Computed values

compound, space group, system, functional, remark, formation energy [eV]
KNa2BiBr6, R3, "neutral Na vacancy (site 2 of 2), 30-atom cell, from the pure elements", SCAN+rVV10, doubtful: it includes the strain energy of another functional's geometry, 4.6